Computed values

r2SCAN predicts that Pd8InAl2 (P-1) has a lattice constant a of 4.077 Å, a lattice constant b of 6.306 Å and a lattice constant c of 7.146 Å.

r2SCAN gives Mg3La3Au2In (P31m) a density of states within about 0.4 eV of the Fermi level of 0.714 states/eV per atom.

LDA predicts that Cu-site Ag in Ti3Co2Cu3 (P-62m) (on 1 of 9 sublattice sites) (remark: doubtful: it includes the strain energy of another functional's geometry) has a substitution energy of 0.16 eV.

r2SCAN predicts that a neutral Cd antisite on the Zn site in CdZn2STe2 (C222) (24-atom simulation cell) has a computed widest gap near the Fermi level of 0.331 eV and a computed gap between filled and empty levels of 0.331 eV.

mTASK predicts that Cs3Ag3P2 (R-3m) has an electron effective mass of 0.47 electron masses.

r2SCAN gives Ta3V2Re6Si (Cmmm) a mean distance from Ta to its 8 nearest neighbours of 2.698 Å.

PBEsol gives YTi6Sn4 (R-3m) a lowest optical phonon at the zone centre (negative if imaginary) of 67.59 cm⁻¹.

PBEsol predicts that Ag6Cu (Fmmm) has a volume of 15.9 Å³ per atom.

HSE06 gives a (111)-oriented slab of Mn3Sb (thickness: approx. 9 Å) a density of states within about 0.2 eV of the Fermi level of 0.425 states/eV per atom, a spin polarisation near the Fermi level of -41.72 % and a largest spin moment on one atom of 3.920 μB.

rVV10 predicts that W-site Ta in W2MoReS8 (Imm2) (on 1 of 4 sublattice sites) (remark: doubtful: the average over energy may be far from the value at the Fermi level itself, and can even change the other way) has a density of states within about 0.4 eV of the Fermi level of 0.341 states/eV per atom.

EV93 predicts that ScZrSnC (P6_3mc) has a density of states within about 0.2 eV of the Fermi level of 0.275 states/eV per atom.

PET-OMAD-S (machine-learned potential) predicts that a neutral Ca vacancy in CaIr2Zn4 (I4/mmm) (28-atom cell, from the pure elements) has a formation energy of 1.17 eV.

PET-OMat-S+D3(BJ) (machine-learned potential) gives a neutral As vacancy (site 4 of 4) in RbCdGeAs2 (P-1) (40-atom cell, μ_i = μ_i(pure element)) a formation energy of 1.22 eV.

r2SCAN gives YTi2Rh2 (I4/mmm) a lattice constant a of 4.230 Å and a lattice constant c of 10.61 Å.

PET-MAD-S 1.6 (machine-learned potential) predicts that a neutral interstitial H atom in HfTi4Se8Te2 (P-3m1) (45-atom cell, μ_i = μ_i(pure element)) (remark: doubtful: it includes the strain energy of another functional's geometry) has a formation energy of 0.27 eV.

HSE06 predicts that LaScAl2 (Fm-3m) has a density of states within about 0.4 eV of the Fermi level of 0.340 states/eV per atom.